Simulation summary

r2SCAN+rVV10 predicts that the removal of one surface atom as ZnCl2(g) on initially bare amorphous InGaZnO4, after replacing 3.4 O per nm² by 2 Cl each (1.16 nm² cell) (remark: not checked against measurements; a rebuilt layer, which a real surface needn't reach; an upper bound; one patch of a glass that a learned potential made) has a removal energy (at the easiest site found, with any ligands taken from the surface) of 2.62 eV.